{"compound": "Hf5In2N3", "space_group": "R-3m", "method": "DFT-r2SCAN", "mean atomic volume [A^3/atom]": 15.6}
{"compound": "CuPbF6", "space_group": "P-3, No. 147", "method": "DFT-PBEsol", "remark": "doubtful", "mean atomic volume [A^3/atom]": 14.6}
{"compound": "Ca2HfNb3Ir4", "space_group": "C222, No. 21", "method": "DFT-PBEsol", "mean atomic volume [A^3/atom]": 20.5}
{"compound": "Hg2BeSeTe2", "space_group": "P3m1, No. 156", "method": "DFT (LDA)", "mean atomic volume [A^3/atom]": 27.6}
{"compound": "Mn2PtAl3", "space_group": "Pmmm, No. 47", "system": "parallel magnetic moments", "method": "HISS", "remark": "doubtful", "mean atomic volume [A^3/atom]": 15.0}
{"compound": "In2B2Al3As7", "space_group": "R3m, No. 160", "method": "DFT-r2SCAN", "mean atomic volume [A^3/atom]": 21.9}
{"compound": "In2Al4P5Sb", "space_group": "P3m1, No. 156", "system": "+1.5% equibiaxial strain in (10-10)", "method": "DFT-PBEsol", "mean atomic volume [A^3/atom]": 23.8}
{"compound": "WV3O8", "space_group": "P2/m, No. 10", "method": "PET-OMat-S (machine-learned potential)", "remark": "doubtful: it relaxed to a cell whose proportions differ from the given one's by over 8%", "mean atomic volume [A^3/atom]": 10.9}